DFT results

- anatase-type zirconia in No. 141: r2SCAN meta-GGA aggregate shear-wave velocity VS 2.839 km/s, Debye temperature derived from elastic moduli 393.9 K [measured: ZrO2 (phase not stated): transverse speed of sound = 3660 m/s (ceramic, sample density 5.70 g/cm3)]